Computed values

| crystal | symmetry | functional | result |
|---|---|---|---|
| Mg2Co2In | Immm, orthorhombic | DFT (r2SCAN) | field gradient Vzz (Mg) 1.13 ×10²¹ V/m²; field gradient's asymmetry (Mg) 0.75; quadrupole coupling size (Mg) 5.43 MHz; highest NQR line (Mg) 1.50 MHz; field gradient Vzz (Co) -3.20 ×10²¹ V/m²; field gradient's asymmetry (Co) 0.04 |
| Sr2MnReN4 | Pmmn | hybrid DFT (HSE06) | calculated band gap 0.25 eV |
| CsMgMnBr5 | C2/c | r2SCAN+U+rVV10 | formation energy -1.58 eV per atom |
| KBiSn2F8 | P2/m | r2SCAN+rVV10 | calculated least direct gap 3.34 eV; calculated band gap with spin-orbit coupling 2.63 eV |
| Fr2NaMnAs2 | Ibam | hybrid DFT (HSE06) | calculated gap of one spin 1.95 eV |
| La8FeAg2 | C2/m, monoclinic | DFT (r2SCAN) | largest spin moment within a sphere 2.77 μB |
| TiTaCo2 | P4/mmm, tetragonal | DFT (r2SCAN) | electrons per atom (filled shells, Ti 3d) 2.9; band centre from the Fermi level (filled shells, Ti 3d) -2.23 eV; electrons per atom (filled shells, Ta 5d) 4.2; band centre from the Fermi level (filled shells, Ta 5d) -2.69 eV; electrons per atom (filled shells, Co 3d) 7.7; band centre from the Fermi level (filled shells, Co 3d) -2.70 eV |
| ZrCrMn | Imma, orthorhombic | DFT (r2SCAN) | states at the Fermi level per eV per atom of its element (Zr 4d) 0.93; states at the Fermi level per eV per atom of its element (Cr 3d) 0.55; states at the Fermi level per eV per atom of its element (Mn 3d) 0.66 |
| EuLu2Se4 | Pnma, orthorhombic | r2SCAN+rVV10 | mean Bader basin volume (Eu) 20.6 Å³; mean Bader basin volume (Lu) 14.4 Å³; mean Bader basin volume (Se) 32.7 Å³ |
| Mg7Pd2Zn2 | C2/m, monoclinic | DFT (r2SCAN) | width of hyperbolic range 0.00 eV; mean interband ε2 from 800 to 2500 nm 42 |
| KTl2VCl6 | R-3, rhombohedral | hybrid DFT (HSE06) | calculated band gap 2.77 eV |
| EuCu5 | P6/mmm | DFT (r2SCAN) | interband ε2 (3 eV) 7.6; interband ε2 (5 eV) 5.7 |
| Ti12CuSn3 | Pmmm | DFT (r2SCAN) | magnetic moment 0.00 μB per atom |
| Yb2V2O7 | Fd-3m | r2SCAN+U | calculated band gap 0.00 eV |
| BaCuMgSe3 | Cmcm, orthorhombic | DFT (r2SCAN) | width of hyperbolic range 0.00 eV; mean interband ε2 from 800 to 2500 nm 7.1 |
| Sc4PdZnAl2 | R-3m, rhombohedral | DFT (r2SCAN) | field gradient Vzz (Pd) 1.55 ×10²¹ V/m²; field gradient's asymmetry (Pd) 0.00; quadrupole coupling size (Pd) 24.7 MHz; highest NQR line (Pd) 7.41 MHz; field gradient Vzz (Zn) -0.56 ×10²¹ V/m²; field gradient's asymmetry (Zn) 0.00 |
| Sr6AgSi2 | Immm, orthorhombic | DFT (r2SCAN) | calculated band gap 0.00 eV |
| PuPd6Au | P4/mmm, tetragonal | DFT (r2SCAN) | mean Bader charge (Pu) 1.47 e; mean Bader charge (Pd) -0.21 e; mean Bader charge (Au) -0.22 e |
| 2H-vanadium ditelluride | P63/mmc, hexagonal | r2SCAN+rVV10 | largest spin moment within a sphere 1.36 μB |
| Ba3AgAs4 | Immm, orthorhombic | r2SCAN+rVV10 | states at the Fermi level 0.20 per eV per atom |
| CuIn2Se4 | C2/m | r2SCAN+rVV10 | nearest neighbours (Cu–Se) 2.50 Å; nearest neighbours (In–Se) 2.58 Å |
| β-nickel pyroarsenate | - | r2SCAN+U | bulk modulus 134 GPa |
| CdB5O7F3 | Cmc21, orthorhombic | DFT (r2SCAN) | electron mass (along b) 0.95 m_e; electron mass (along c) 1.2 m_e; electron mass (along a) 1.2 m_e |
| Cu3GeO2(PO4)2 | P21/m, monoclinic | DFT (r2SCAN) | electrons per atom (filled shells, Cu 3d) 9.2; band centre from the valence band top (filled shells, Cu 3d) -1.83 eV; electrons per atom (filled shells, Ge 4s) 0.5; band centre from the valence band top (filled shells, Ge 4s) -8.99 eV; electrons per atom (filled shells, Ge 4p) 1.0; band centre from the valence band top (filled shells, Ge 4p) -5.79 eV |
| BaMg2IrZn | P4/mmm, tetragonal | DFT (r2SCAN) | permittivity at 633 nm (ε1) 8.5; permittivity at 633 nm (ε2) 8.6 |
| YCoB4 | I4/mmm, tetragonal | DFT (r2SCAN) | reflectance (450 nm) 43 %; reflectance (550 nm) 50 %; reflectance (633 nm) 53 %; reflectance (650 nm) 52 % |
| YBiHgO4 | C2/m, monoclinic | r2SCAN with spin–orbit coupling | valence spin splitting 0.00 meV; valence spin splitting coefficient α 0.00 eV Å; conduction spin splitting 0.00 meV; conduction spin splitting coefficient α 0.00 eV Å |
| RbV3F9 | P6/mmm, hexagonal | r2SCAN+U | reflectance (450 nm) 4 %; reflectance (550 nm) 3 %; reflectance (633 nm) 2 %; reflectance (650 nm) 2 % |
| KCeP4O12 | P21, monoclinic | r2SCAN+U | mean Bader charge (K) 0.90 e; mean Bader charge (Ce) 2.37 e; mean Bader charge (P) 3.88 e; mean Bader charge (O) -1.57 e |
| Ba2MgAl2 | C2/m, monoclinic | DFT (r2SCAN) | absorption of a small sphere in water (400 to 700 nm) 20 μm²/μm³; absorption of a small sphere in water (700 to 1350 nm) 7.1 μm²/μm³ |
| Ba2CoO4 | Cmcm, orthorhombic | r2SCAN+U | electron density of states mass 6.9 m_e; effective density of conduction states at 300 K 4.6e+20 per cm³; distance to the next conduction band of its spin 0.02 eV; hole density of states mass 23 m_e; effective density of valence states at 300 K 2.8e+21 per cm³; distance to the next valence band of its spin 0.00 eV |
| CaV5O7 | P21/c | r2SCAN+U | gap slope with pressure 6.3 meV/GPa; calculated gap slope with log volume -1.12 eV; calculated least direct gap slope with log volume 1.07 eV; log moment slope with log volume 0.31; hydrostatic bulk modulus 178 GPa |